Calculated properties

Crystal & Space group & System & Functional & Remark & Excess volume of the cell with one added S atom over the pristine cell [Å3] \\
\hline
Y5Zr3N8 & R-3m & interstitial S & r2SCAN & with one N atom pushed out of its site & 25.6 \\
Ta$_3$Al$_2$C & P4$_1$32, cubic & interstitial S atom (S$_\text{i}$) & r2SCAN & with one C atom pushed out of its site & 20.2 \\